Calculated properties

the rhombohedral Ni₃Se₂(101̄1)/tetragonal TaP(001) interface was studied in r2SCAN+rVV10 (remark: the work of separation and contact potential missed their lab checks), where its work of separation equals 1.45 J/m² and its contact potential equals 0.18 eV.
In on Mg's site in Mg2InSbN4 (space group Pmn21) (in equilibrium with the phases into which the crystal would decompose) was studied in r2SCAN with HSE06 band edges (remark: further charges may be stable), where its formation energy with Fermi level at valence band top (charge 0) equals 0.68 eV.
Ca₂SbS (space group R3̄m) was studied in r2SCAN+rVV10, where its daylight through a 10 nm film equals 74 %.
Within r2SCAN meta-GGA, TiPu₂Ca₃N₆ (space group Cm) is found to have a site moments (Pu) of 3.64 μB and a site moments (Ti) of 0.10 μB.
AuHo (space group Cmcm) was studied in r2SCAN meta-GGA, where its field gradient Vzz (Au) equals 21.5 ×10²¹ V/m², its field gradient's asymmetry (Au) equals 0.06, its quadrupole coupling size (Au) equals 284 MHz and its highest NQR line (Au) equals 142 MHz.
Na4Al3Si3O12 (space group P-43n) was studied in r2SCAN meta-GGA, where its electrons per atom (filled shells, Al 3p) equals 0.7, its band centre from the valence band top (filled shells, Al 3p) equals -7.38 eV, its electrons per atom (filled shells, Si 3p) equals 0.9, its band centre from the valence band top (filled shells, Si 3p) equals -7.89 eV, its electrons per atom (filled shells, O 2p) equals 5.2 and its band centre from the valence band top (filled shells, O 2p) equals -6.31 eV.
Within r2SCAN+rVV10, the orthorhombic Ca₂Si(001)/tetragonal HfO₂(001) interface is found to have an interface dipole of -1.49 eV.
Within r2SCAN meta-GGA, Li4HgAs2 (space group R-3m) is found to have a field gradient Vzz (Hg) of -73.5 ×10²¹ V/m², a field gradient's asymmetry (Hg) of 0.00, a quadrupole coupling size (Hg) of 688 MHz and a highest NQR line (Hg) of 344 MHz.